Computed values

La2Si2O7 in the amorphous state, one H2O molecule, at one cell's bottleneck, in a ring of 2 La, 3 Si and 5 O atoms, centred 1.6 Å from the nearest atom of the undisturbed glass, closest contact H to O 1.39 Å by transition-state theory on r2SCAN+rVV10 (remark: not checked against measurements; a learned potential made the glass; bonds of the glass change; for the intact gas, which may also react with the glass; a lower path may be missing; uncertain by an order of magnitude or more; a real film may be far more permeable) => log10 of the permeability in mol/(m s Pa) (that cell's, dilute gas, 200 °C) -27.4, log10 of the permeability in mol/(m s Pa) (that cell's, dilute gas, 400 °C) -24.2, log10 of the permeability in mol/(m s Pa) (that cell's, dilute gas, 900 °C) -20.8
AlHF2_ads → AlF2_ads + H_ads on aluminum-terminated NiAl(100) by RPBE//rev-vdW-DF2 => activation barrier from the adsorbed reactant 0.29 eV, energy of the transition state relative to the gas-phase reactant -1.60 eV
clean gold (111) surface, ordered monolayer of the amine C8H19N (R-NH2 → RNH2*, R = octyl), coverage 3.92 molecules nm⁻², 2 per surface cell by rev-vdW-DF2 (remark: not checked against measurements; without the herringbone reconstruction; not every molecule is bonded to the surface) => reaction energy per molecule (from the uncoated surface and the gas, negative if favourable) -1.18 eV, reaction energy per area (from the uncoated surface and the gas, negative if favourable) -4.6 eV/nm²
gaseous TaEtCl3, name: trichloro(ethyl)tantalum by CCSD(T)//ωB97X-D3(BJ) (remark: not checked against measurements; a ground state's spin is unsure) => adiabatic electron affinity 1.37 eV, anion vertical detachment energy 1.75 eV
interfacial N dangling bond backed by two Si and one Ga, with F added, in Si3N4 on the polar faces of GaN, GaN(0001)/a-Si3N4, Ga face, interface 1, distance 1.1 Å into a-Si3N4 by TASK (remark: one site in one model; one charge is only metastable; the glass itself may hold the carrier; a lower structure may be missing; the passivant doesn't stay bonded at the defect; the defect moves or rebonds away from this site; a nearby site is lower; a lower state of another sort isn't counted; the same calculation in HSE06 missed its lab check) => transition level above valence band of GaN (0/-1) -0.27 eV
alpha-Al2O3, Zr–H complex (Zr_Al–H_i), charge -1, spin 1/2, about C1 symmetry, nucleus: Al with 6 O at 1.82 to 1.98 Å, 3.63 Å from the atom with the most spin by hybrid DFT (HSE06) => quadrupole coupling eQVzz/h of ²⁷Al -3.60 MHz, field-gradient asymmetry η 0.72, net spin on the atom (in its Voronoi cell) 0.003 electrons, net s spin on the atom (in its PAW sphere) 0.002 electrons, net p spin on the atom (in its PAW sphere) 0.001 electrons
β-Si3N4 (space group P63/m), B on Si's site next to Ge on Si's site, charge 0, spin 1/2, about Cs symmetry, nucleus: N with 1 B at 1.69 Å, 1 Si at 1.81 Å and 1 Ge at 1.89 Å, with the most spin by PBEsol on HSE06 geometries => isotropic ¹⁴N hyperfine coupling a 17.3 MHz, axial ¹⁴N hyperfine coupling b (A∥ = a + 2b) 25.9 MHz, quadrupole coupling eQVzz/h of ¹⁴N 0.97 MHz, net spin on the atom (in its Voronoi cell) 0.524 electrons
MoO2(acac)2 adsorbed on Mo(110) precovered with 9.1 CO per nm², 1.75 nm² cell, acac: acetylacetonate by rev-vdW-DF2 (remark: this method missed its lab check on clean surfaces) => adsorption energy (negative if bound) -3.78 eV
bare cubic TaN(100), distorted, surface Ta atom (bonded to 5 N, and to N of the adsorbate; 0.5 Å below the adsorbate-free surface's top heavy atom; one of 3 alike) beside intact adsorbed Hf(NMe2)4, coverage 0.65 per nm² by r2SCAN on r2SCAN+rVV10 geometries (remark: the thin slab distorts; the surface is metastable, as it has a lower form) => Bader charge of Ta (ground state) 1.87 e, Bader charge of Ta (with the core hole, counting its charge) 1.35 e, range of the initial-state Ta 4f7/2 shifts over the like atoms (highest less lowest) 0.24 eV
tetragonal P4mm PbZr0.5Ti0.5O3(001) ferroelectric capacitor with Cr(001) electrodes under short-circuit boundary conditions, 16 cation planes thick, ending in (Zr,Ti)O2 below and PbO above, ordered alloy, bcc Cr strained to fit the film, abrupt single-domain model, polarized away from the top interface by RPBE on r2SCAN+rVV10 geometries (remark: the same calculation in HSE06 missed its lab check; sensitive to spin; carriers spilled into the film in r2SCAN+rVV10, so barriers and fields reflect a pinned band edge, not the interface; electrons in the film probably pin an interface's barrier) => electron barrier (interface that the polarization points away from) 0.15 eV, electron barrier (interface that the polarization points toward) -0.09 eV, hole barrier (interface that the polarization points away from) 2.34 eV, hole barrier (interface that the polarization points toward) 2.58 eV
clean Cu2O(111), C atom (in C13H17HfO; bonded to 3 C and Hf; one of 2 alike) of reacted Hf(MeCp)2Me(OMe) (split into C13H17HfO (on O) and CH3 (on Cu)), at a coverage of 0.81/nm² by HSE06 ΔSCF on r2SCAN+rVV10 geometries (remark: not checked against measurements; another termination may be more stable; the surface is metastable, as it has a lower form; includes a rearrangement of the slab; other products may be lower; less sure, as electrons probably drifted into a level that the hole pulls down) => core-level C 1s binding-energy shift (relative to C bonded to 3 C and Hf in gaseous Hf(MeCp)2Me(OMe)) 0.11 eV
In-Zn-O in the amorphous phase (In:Zn at. ratio 1:2), In atom (bonded to 5 O; to 6 O without the defect; 2.49 Å from the defect) at an O vacancy (charge +2; the missing O was bonded to 2 In and 2 Zn; nearest metals Zn at 2.2 Å, In at 2.5 Å, Zn at 2.6 Å, In at 2.6 Å and Zn at 3.3 Å) by HSE06 on r2SCAN geometries (remark: such values missed their lab check, which had only other elements; a learned potential made the glass) => quadrupole coupling C_Q of ¹¹⁵In 264 MHz